{"compound": "amorphous phase of In-Ga-Zn-O with 10:1:1 cation stoichiometry", "system": "O atom (bonded to 2 In and 1 Ga at 1.88 to 2.08 Å), defect-free quenched configuration #2", "method": "r²SCAN with semicore states", "remark": "such values missed their lab check; a learned potential made the glass", "C_Q (e²qQ/h) of ¹⁷O [MHz]": 2.31}
{"compound": "amorphous InGaZnO4 (cooled at 3 K/ps)", "system": "O atom (bonded to 2 In and 1 Zn; 2.85 Å from the defect) at interstitial H (charge -1; as a hydroxyl; nearest metals In at 2.5 Å, In at 2.5 Å, In at 2.7 Å, Zn at 2.8 Å and Zn at 2.8 Å)", "method": "HSE06 on r²SCAN geometries", "remark": "such values missed their lab check; a learned potential made the glass; it may ionize in a larger cell; metals trap two of the electrons, and in HSE06 such forms are almost never as stable as charge +1; includes a lasting rearrangement of the glass", "C_Q (e²qQ/h) of ¹⁷O [MHz]": 5.05}